First-principles data

We ran RPBE on Ti substituting for Sc at the coincidence interface of Al3Sc(111) with Ti(0001) (one solute atom per 0.87 nm², matched at 1:4 surface cells, rotated by 0°, Ti strained by -1.6% and -1.6%) (remark: the same calculation in r2SCAN missed its lab check; an idealized interface, with no sites tried inside the Ti; the conductor would break within itself first) and found that its ΔW_sep per solute atom (Rice-Wang), solute on the Ti fracture surface, negative for embrittlement is 3.16 eV. When Ge at the coincidence interface of Ru(0001) with Ta-terminated WC-type TaN(0001) (one solute atom per 1.01 nm², matched at 16:13 surface cells, rotated by 13.9°, TaN strained by 2.2% and 2.2%) is calculated with DFT (r2SCAN) (remark: this method missed its lab check; an idealized interface, with no sites tried inside the TaN; the host has moments that may be an artifact; the conductor would break within itself first), the Rice-Wang change in cleavage work per impurity atom (negative when embrittling), impurity left on the TaN side of the cleaved interface is -0.82 eV and the W_sep(segregated) − W_sep(clean) per unit area, solute on the TaN fracture surface is -0.13 J/m2. When Cr at the coincidence interface of Mo(110) with β-Si3N4(0001) (one solute atom per 1.05 nm², matched at 15:2 surface cells, rotated by 19.5°, Si3N4 strained by 3.6% and 1.5%) is calculated with RPBE (remark: the same calculation in r2SCAN missed its lab check; an idealized interface, with no sites tried inside the Si3N4; the fracture surfaces are metastable; the parted face has a broken bond, near which the guest sits; includes a transfer of charge that parted faces wouldn't have), the Rice-Wang change in cleavage work per impurity atom (negative when embrittling), impurity left on the Si3N4 side of the cleaved interface is -1.28 eV. We ran RPBE on interstitial F at the coincident interface between θ-phase CuAl2(001) with Al termination and WC-prototype TaN(0001) with Ta termination (one solute atom per 1.08 nm², matched at 3:15 surface cells, rotated by 15°, TaN strained by 0.1% and -3.7%) (remark: the same calculation in r2SCAN missed its lab check; an idealized interface, with no sites tried inside the TaN; the conductor would break within itself first; the fracture surfaces are metastable) and found that its Rice-Wang change in cleavage work per impurity atom (negative when embrittling), impurity left on the TaN side of the cleaved interface is -1.21 eV. We ran RPBE on copper on Mo sites in the tetragonal MoSi2(110) / Ta-terminated WC-type TaN(0001) coincidence interface (one solute atom per 0.71 nm², matched at 4:9 surface cells, rotated by 0.1°, TaN strained by 2.8% and 2.5%) (remark: the same calculation in r2SCAN missed its lab check; an idealized interface, with no sites tried inside the TaN; the conductor would break within itself first) and found that its Rice-Wang change in cleavage work per impurity atom (negative when embrittling), impurity left on the TaN side of the cleaved interface is 0.16 eV. We ran DFT (r2SCAN) on Sn substituting for W at the (211) twin boundary in C11b WSi2 (one solute atom per 0.85 nm²) (remark: not checked against measurements) and found that its Rice-Wang embrittlement energy per solute atom, signed negative for embrittlers and positive for cohesion enhancers, solute at its lowest-energy site on either fracture surface is -3.66 eV, its ΔW_sep per unit area with the solute on its preferred fracture surface, at the most stable site is -0.69 J/m2 and its free surface segregation energy E_seg (bulk WSi2 substitutional reference, solute in its lowest-energy site on either fracture surface, exothermic negative) is -6.10 eV. We ran DFT (r2SCAN) on Cl_Si at the coincidence interface of Pnma NiSi(010) and WC-type TaN(0001) terminated by Ta (one solute atom per 1.42 nm², matched at 5:19 surface cells, rotated by 7.4°, TaN strained by 3.5% and -3%) (remark: this method missed its lab check; an idealized interface, with no sites tried inside the TaN; the host has moments that may be an artifact; the conductor would break within itself first) and found that its Rice-Wang change in cleavage work per impurity atom (negative when embrittling), impurity left on the TaN side of the cleaved interface is -4.51 eV and its W_sep(segregated) − W_sep(clean) per unit area, solute on the TaN fracture surface is -0.51 J/m2. We ran DFT (r2SCAN) on H-doped Σ11 (332)[1-10] symmetric tilt grain boundary in fcc Cu (one solute atom per 1.20 nm²) (remark: only its sign was checked against measurements) and found that its Rice-Wang embrittlement energy per solute atom, signed negative for embrittlers and positive for cohesion enhancers, solute at its lowest-energy site on either fracture surface is -0.64 eV and its ΔW_sep per unit area with the solute on its preferred fracture surface, at the most stable site is -0.09 J/m2. We ran DFT (r2SCAN) on Ti replacing Ni at the coincidence interface between NiAl(110) and Ru(0001) (one solute atom per 0.93 nm², matched at 8:15 surface cells, rotated by 30°, Ru strained by -0.2% and -2.2%) (remark: this method missed its lab check; an idealized interface, with no sites tried inside the Ru; the conductor would break within itself first) and found that its ΔW_sep per solute atom (Rice-Wang), solute on the Ru fracture surface, negative for embrittlement is 0.43 eV and its change in the Griffith work of interfacial separation due to the solute (solute on the Ru fracture surface) is 0.07 J/m2. When F-doped Σ11 (113)[1-10] symmetric tilt grain boundary in fcc Au (one solute atom per 0.71 nm²) is calculated with DFT-PBEsol (remark: only its sign in r2SCAN was checked against measurements), the Rice-Wang change in work of separation per solute atom, solute left in its as-cleaved position (negative if embrittling) is -0.88 eV. When Zn at the fcc Ir Σ5 (310)[001] symmetric tilt GB (one solute atom per 0.94 nm²) is calculated with DFT-PBEsol (remark: only its sign in r2SCAN was checked against measurements), the Rice-Wang change in work of separation per solute atom, solute left in its as-cleaved position (negative if embrittling) is -0.36 eV. When O solute at the Σ13 (510)/[001] symmetrical tilt grain boundary of bcc W (one solute atom per 0.77 nm²) is calculated with RPBE (remark: only its sign in r2SCAN was checked against measurements; the fracture surfaces are metastable), the Rice-Wang embrittlement energy per solute atom, signed negative for embrittlers and positive for cohesion enhancers, solute at its lowest-energy site on either fracture surface is -2.19 eV. When titanium on W sites in the tetragonal WSi2(110) / Ta-terminated WC-type TaN(0001) coincidence interface (one solute atom per 0.71 nm², matched at 4:9 surface cells, rotated by 0.2°, TaN strained by 3.1% and 2.3%) is calculated with RPBE (remark: the same calculation in r2SCAN missed its lab check; an idealized interface, with no sites tried inside the TaN; the conductor would break within itself first), the Rice-Wang change in cleavage work per impurity atom (negative when embrittling), impurity left on the WSi2 side of the cleaved interface is -0.46 eV. We ran DFT (r2SCAN) on Mg replacing Si at the coincidence-lattice interface between Si-terminated CoSi2(111) and N-terminated TaN(0001) in the WC structure (one solute atom per 0.86 nm², matched at 7:12 surface cells, rotated by 10.9°, TaN strained by -2.2% and -2.2%) (remark: this method missed its lab check; an idealized interface, with no sites tried inside the TaN; a lower structure may exist; the clean interface may be only metastable; the conductor would break within itself first; the fracture surfaces are metastable) and found that its Rice-Wang change in cleavage work per impurity atom (negative when embrittling), impurity left on the TaN side of the cleaved interface is -1.33 eV and its W_sep(segregated) − W_sep(clean) per unit area, solute on the TaN fracture surface is -0.25 J/m2. We ran DFT (r2SCAN) on Ni at the coincidence interface of Mo(110) with TiN(001) (one solute atom per 0.84 nm², matched at 12:10 surface cells, rotated by 26.2°, TiN strained by -1.9% and -4.1%) (remark: this method missed its lab check; an idealized interface, with no sites tried inside the TiN; the fracture surfaces are metastable) and found that its ΔW_sep per solute atom (Rice-Wang), solute on the Mo fracture surface, negative for embrittlement is -0.42 eV and its change in the Griffith work of interfacial separation due to the solute (solute on the Mo fracture surface) is -0.08 J/m2. When Hf-doped Σ7 (321)[-111] symmetric tilt grain boundary in bcc Mo (one solute atom per 0.93 nm²) is calculated with RPBE (remark: only its sign in r2SCAN was checked against measurements), the Rice-Wang embrittlement energy per solute atom, signed negative for embrittlers and positive for cohesion enhancers, solute at its lowest-energy site on either fracture surface is 0.15 eV. We ran DFT-PBEsol on Mn segregant at the N-terminated Rh(111)/WC-type TaN(0001) coincidence interface (one solute atom per 1.00 nm², matched at 16:13 surface cells, rotated by 13.9°, TaN strained by 1.5% and 1.5%) (remark: the same calculation in r2SCAN missed its lab check; an idealized interface, with no sites tried inside the TaN; the fracture surfaces are metastable) and found that its ΔW_sep per solute atom (Rice-Wang), solute on the Rh fracture surface, negative for embrittlement is 0.54 eV. We ran DFT (r2SCAN) on Si at the coincidence-site interface joining Cu(001) to TiN(001) (one solute atom per 0.83 nm², matched at 13:9 surface cells, rotated by 33.7°, TiN strained by 1.5% and 1.5%) (remark: this method missed its lab check; an idealized interface, with no sites tried inside the TiN) and found that its ΔW_sep per solute atom (Rice-Wang), solute on the Cu fracture surface, negative for embrittlement is -0.08 eV and its change in the Griffith work of interfacial separation due to the solute (solute on the Cu fracture surface) is -0.02 J/m2. We ran DFT (r2SCAN) on Al_W substitutional defect at the coincidence-site interface of tetragonal-phase WSi2(110) and N-terminated TiN(111) (one solute atom per 0.71 nm², matched at 4:9 surface cells, rotated by 0.2°, TiN strained by 1.2% and 0.4%) (remark: this method missed its lab check; an idealized interface, with no sites tried inside the TiN; the fracture surfaces are metastable) and found that its Rice-Wang change in cleavage work per impurity atom (negative when embrittling), impurity left on the WSi2 side of the cleaved interface is -0.22 eV and its W_sep(segregated) − W_sep(clean) per unit area, solute on the WSi2 fracture surface is -0.05 J/m2. When interstitial B at the coincidence interface of tetragonal MoSi2(110) with Ti(0001) (one solute atom per 0.71 nm², matched at 4:9 surface cells, rotated by 0.1°, Ti strained by 2.8% and 2.5%) is calculated with DFT-PBEsol (remark: the same calculation in r2SCAN missed its lab check; an idealized interface, with no sites tried inside the Ti; a lower, rearranged form isn't counted; the conductor would break within itself first), the ΔW_sep per solute atom (Rice-Wang), solute on the Ti fracture surface, negative for embrittlement is -0.12 eV. We ran DFT (r2SCAN) on Mg at the Σ5 (210)[001] symmetric tilt grain boundary in fcc Al (one solute atom per 0.89 nm²) (remark: only its sign was checked against measurements) and found that its Rice-Wang embrittlement energy per solute atom, signed negative for embrittlers and positive for cohesion enhancers, solute at its lowest-energy site on either fracture surface is -0.01 eV and its ΔW_sep per unit area with the solute on its preferred fracture surface, at the most stable site is 0.00 J/m2. We ran RPBE on Ag at the Σ7 (0001) twist grain boundary in hcp Ru (one solute atom per 1.33 nm²) (remark: only its sign in r2SCAN was checked against measurements) and found that its Rice-Wang change in work of separation per solute atom, solute left in its as-cleaved position (negative if embrittling) is -1.04 eV. We ran RPBE on interstitial N at the metastable form of the coincidence interface of C54 TiSi2(001) with N-terminated wurtzite AlN(000-1) (one solute atom per 0.79 nm², matched at 4:9 surface cells, rotated by 0.1°, AlN strained by 2.5% and 1.9%, with a the shortest axis and c the longest) (remark: the same calculation in r2SCAN missed its lab check; an idealized interface, with no sites tried inside the AlN; the clean interface may be only metastable; the fracture surfaces are metastable; the conductor would break within itself first) and found that its Rice-Wang change in cleavage work per impurity atom (negative when embrittling), impurity left on the TiSi2 side of the cleaved interface is -0.12 eV. When Al segregant at the N-terminated Ir(111)/WC-type TaN(0001) coincidence interface (one solute atom per 1.02 nm², matched at 16:13 surface cells, rotated by 13.9°, TaN strained by 2.7% and 2.7%) is calculated with DFT (r2SCAN) (remark: this method missed its lab check; an idealized interface, with no sites tried inside the TaN; the fracture surfaces are metastable), the Rice-Wang change in cleavage work per impurity atom (negative when embrittling), impurity left on the TaN side of the cleaved interface is 0.65 eV and the W_sep(segregated) − W_sep(clean) per unit area, solute on the TaN fracture surface is 0.10 J/m2. We ran DFT-PBEsol on Pd at the Mo(110)/α-quartz SiO2(0001) coincidence interface with O-terminated SiO2 (one solute atom per 1.19 nm², matched at 17:6 surface cells, rotated by 4.7°, SiO2 strained by -0.9% and -4.3%) (remark: the same calculation in r2SCAN missed its lab check; an idealized interface, with no sites tried inside the SiO2; the partner has distorted; the conductor would break within itself first; the fracture surfaces are metastable; the bare oxygen-rich face may have a lower form) and found that its ΔW_sep per solute atom (Rice-Wang), solute on the Mo fracture surface, negative for embrittlement is -1.05 eV. We ran r²SCAN+rVV10 on W substituting for Ti at the coincidence interface of C54 TiSi2(001) with two sheets of graphene (one solute atom per 0.59 nm², matched at 1:4 surface cells, rotated by 0.1°, graphene strained by -2.8% and -3.4%, with a the shortest axis and c the longest) (remark: the same calculation in r2SCAN missed its lab check; an idealized interface, with no sites tried inside the graphene; the fracture surfaces are metastable) and found that its Rice-Wang change in cleavage work per impurity atom (negative when embrittling), impurity left on the TiSi2 side of the cleaved interface is -0.10 eV and its W_sep(segregated) − W_sep(clean) per unit area, solute on the TiSi2 fracture surface is -0.03 J/m2. We ran RPBE on As in place of Si at the coincident-lattice interface between the Si-terminated (111) face of CoSi2 and the (110) face of bcc Ta (one solute atom per 1.22 nm², matched at 5:8 surface cells, rotated by 24.7°, Ta strained by 0.5% and -1.5%) (remark: the same calculation in r2SCAN missed its lab check; an idealized interface, with no sites tried inside the Ta; the conductor would break within itself first) and found that its Rice-Wang change in cleavage work per impurity atom (negative when embrittling), impurity left on the CoSi2 side of the cleaved interface is -1.13 eV. We ran DFT (r2SCAN) on Li at the coincidence interface of Cu(111) with Ru(0001) (one solute atom per 0.72 nm², matched at 13:12 surface cells, rotated by 16.1°, Ru strained by -2.7% and -2.7%) (remark: this method missed its lab check; an idealized interface, with no sites tried inside the Ru; the conductor would break within itself first) and found that its ΔW_sep per solute atom (Rice-Wang), solute on the Ru fracture surface, negative for embrittlement is -0.91 eV and its change in the Griffith work of interfacial separation due to the solute (solute on the Ru fracture surface) is -0.20 J/m2. When Ta substituting for Ir at the Σ5 (310)[001] symmetric tilt grain boundary in CsCl-type IrAl (one solute atom per 0.85 nm²) is calculated with DFT-PBEsol (remark: not checked against measurements), the Rice-Wang change in work of separation per solute atom, solute left in its as-cleaved position (negative if embrittling) is 1.06 eV. We ran DFT-PBEsol on Cu at the coherent interface of Ir(111) with Ru(0001) (one solute atom per 0.77 nm², matched at 1:1 surface cells, rotated by 0°, Ru strained by 0.5% and 0.5%) (remark: the same calculation in r2SCAN missed its lab check; an idealized interface, with no sites tried inside the Ru; the conductor would break within itself first) and found that its ΔW_sep per solute atom (Rice-Wang), solute on the Ir fracture surface, negative for embrittlement is -0.34 eV. When P substituted for Mo at the coincidence interface of tetragonal MoSi2(110) and the TiN(001) surface (one solute atom per 1.06 nm², matched at 6:12 surface cells, rotated by 1.7°, TiN strained by 2.7% and -3.8%) is calculated with DFT-PBEsol (remark: the same calculation in r2SCAN missed its lab check; an idealized interface, with no sites tried inside the TiN), the Rice-Wang change in cleavage work per impurity atom (negative when embrittling), impurity left on the MoSi2 side of the cleaved interface is -1.53 eV. We ran DFT (r2SCAN) on Sc segregant at the coincidence interface between Cu(111) and β-Si3N4(0001) (one solute atom per 0.50 nm², matched at 9:1 surface cells, rotated by 0°, Si3N4 strained by -0.3% and -0.3%) (remark: this method missed its lab check; an idealized interface, with no sites tried inside the Si3N4; the conductor would break within itself first; the fracture surfaces are metastable; includes a transfer of charge that parted faces wouldn't have) and found that its Rice-Wang change in cleavage work per impurity atom (negative when embrittling), impurity left on the Si3N4 side of the cleaved interface is -1.08 eV and its W_sep(segregated) − W_sep(clean) per unit area, solute on the Si3N4 fracture surface is -0.35 J/m2.